DFT results

Within LAK, TaNb3C2 [Pmc21] (remark: doubtful: it includes the strain energy of another functional's geometry) is found to have an enthalpy of mixing ΔH_mix from the Pnma end members Nb2C and Ta2C of 8.111 meV per atom.